First-principles data

Formula & Space group & Method & Density [g/cm³] & ⟨d$_{NN}$⟩ [angstrom] & a-axis length [angstrom] & c-axis length [angstrom] & ⟨d⟩ from the Sr site to its 6 NNs [angstrom] \\
\hline
SrGeF2I2 & R-3m & rev-vdW-DF2 & 4.734 & 2.813 & 4.092 & 32.81 & 3.175 \\